DFT results

r²SCAN+rVV10 gives BiPtS3 (P3) a density of 7.33 g/cm³, an energy above competing phases of 73 meV/atom, a cohesive energy of 3.97 eV/atom and a states at Fermi level of 0.08 per eV per atom.